{"formula": "Zn impurity at the Σ7 (321)[-111] symmetric tilt grain boundary of face-centered cubic Ir", "case": "solute concentration at the boundary of 1 atom/0.83 nm²", "xc": "RPBE", "remark": "only its sign in r2SCAN was checked against measurements", "effect of solute on work of separation, per solute atom, Rice-Wang (positive = cohesion-enhancing, negative = embrittling), ground-state solute site on either fracture surface [eV]": -1.32}
{"formula": "Co substituting for W at the coincidence interface of tetragonal WSi2(110) with Si-terminated 3C-SiC(111)", "case": "1 solute per 0.71 nm², 4:9 surface unit cell match, twist angle 0.2°, SiC strain -1.7% and -2.5%", "xc": "DFT-r2SCAN", "remark": "this method missed its lab check; an idealized interface, with no sites tried inside the SiC", "ΔW_sep per solute atom (Rice-Wang), solute on the WSi2 fracture surface, negative for embrittlement [eV]": -0.75, "change in work of separation per unit area, solute on the WSi2 fracture surface [J m⁻²]": -0.17}
{"formula": "Al replacing Mo at the (103)[010] STGB in C11b MoSi2", "case": "solute concentration at the boundary of 1 atom/0.99 nm²", "xc": "DFT-PBEsol", "remark": "not checked against measurements", "effect of solute on work of separation, per solute atom, Rice-Wang (positive = cohesion-enhancing, negative = embrittling), ground-state solute site on either fracture surface [eV]": -2.55}
{"formula": "substitutional Mo on the W sublattice at the (211) twin boundary in C11b WSi2", "case": "solute concentration at the boundary of 1 atom/0.85 nm²", "xc": "RPBE", "remark": "not checked against measurements", "effect of solute on work of separation, per solute atom, Rice-Wang (positive = cohesion-enhancing, negative = embrittling), ground-state solute site on either fracture surface [eV]": -0.12}
{"formula": "substitutional Al on Mo sites at the MoSi2(110)/TaN(0001) interface (tetragonal MoSi2, Ta-terminated WC-type TaN)", "case": "1 solute per 0.71 nm², 4:9 surface unit cell match, twist angle 0.1°, TaN strain 2.8% and 2.5%", "xc": "RPBE", "remark": "the same calculation in r2SCAN missed its lab check; an idealized interface, with no sites tried inside the TaN; the conductor would break within itself first", "ΔW_sep per solute atom (Rice-Wang), solute on the MoSi2 fracture surface, negative for embrittlement [eV]": -0.97}
{"formula": "Ti-for-Ni substitution at the Σ7 (321)[-111] STGB of CsCl-type NiAl", "case": "solute concentration at the boundary of 1 atom/0.92 nm²", "xc": "DFT-PBEsol", "remark": "not checked against measurements", "effect of solute on work of separation, per solute atom, Rice-Wang (positive = cohesion-enhancing, negative = embrittling), ground-state solute site on either fracture surface [eV]": 0.26}
{"formula": "Ru at the coincidence boundary between Ir (111) and hexagonal wurtzite AlN (000-1) terminated by N", "case": "1 solute per 0.77 nm², 4:3 surface unit cell match, twist angle 30°, AlN strain 1% and 1%", "xc": "DFT-PBEsol", "remark": "the same calculation in r2SCAN missed its lab check; an idealized interface, with no sites tried inside the AlN; the fracture surfaces are metastable", "Rice-Wang ΔW_sep per solute, solute retained on the cleaved Ir surface (< 0 embrittling) [eV]": -0.04}
{"formula": "interstitial O at the Σ5 (310)[001] symmetric tilt grain boundary in θ-CuAl2", "case": "solute concentration at the boundary of 1 atom/0.91 nm²", "xc": "RPBE", "remark": "not checked against measurements; the fracture surfaces are metastable", "effect of solute on work of separation, per solute atom, Rice-Wang (positive = cohesion-enhancing, negative = embrittling), ground-state solute site on either fracture surface [eV]": -0.51}
{"formula": "Ti substituting for Al at the coincidence interface of RuAl(110) with Ta-terminated WC-type TaN(0001)", "case": "one solute atom per 1.51 nm², matched at 6:10 surface cells, rotated by 24.7°, TaN strained by 1.6% and -0.5%", "xc": "DFT-PBEsol", "remark": "the same calculation in r2SCAN missed its lab check; an idealized interface, with no sites tried inside the TaN; the conductor would break within itself first", "ΔW_sep per solute atom (Rice-Wang), solute on the RuAl fracture surface, negative for embrittlement [eV]": -0.07}
{"formula": "Cu substituting for Si at the coincidence interface of tetragonal MoSi2(110) with Ti(0001)", "case": "one solute atom per 0.71 nm², matched at 4:9 surface cells, rotated by 0.1°, Ti strained by 2.8% and 2.5%", "xc": "DFT-PBEsol", "remark": "the same calculation in r2SCAN missed its lab check; an idealized interface, with no sites tried inside the Ti; a lower structure may exist; a lower, rearranged form isn't counted; the conductor would break within itself first", "Rice-Wang ΔW_sep per solute, solute retained on the cleaved Ti surface (< 0 embrittling) [eV]": 0.26}
{"formula": "Mo incorporated on the Si sublattice where Si-terminated CoSi2(111) meets β-Si3N4(0001) in a coincidence lattice", "case": "1 solute per 0.49 nm², 4:1 surface unit cell match, twist angle 0°, Si3N4 strain -1.2% and -1.2%", "xc": "DFT-r2SCAN", "remark": "this method missed its lab check; an idealized interface, with no sites tried inside the Si3N4; depends on the coverage, as the cell is narrow; the fracture surfaces are metastable", "ΔW_sep per solute atom (Rice-Wang), solute on the CoSi2 fracture surface, negative for embrittlement [eV]": -0.26, "change in work of separation per unit area, solute on the CoSi2 fracture surface [J m⁻²]": -0.09}
{"formula": "substitutional C on Si sites at the WSi2(110)/TaN(0001) interface (tetragonal WSi2, Ta-terminated WC-type TaN)", "case": "1 solute per 0.71 nm², 4:9 surface unit cell match, twist angle 0.2°, TaN strain 3.1% and 2.3%", "xc": "DFT-r2SCAN", "remark": "this method missed its lab check; an idealized interface, with no sites tried inside the TaN; the host has moments that may be an artifact; the conductor would break within itself first", "ΔW_sep per solute atom (Rice-Wang), solute on the TaN fracture surface, negative for embrittlement [eV]": -0.80, "change in work of separation per unit area, solute on the TaN fracture surface [J m⁻²]": -0.18}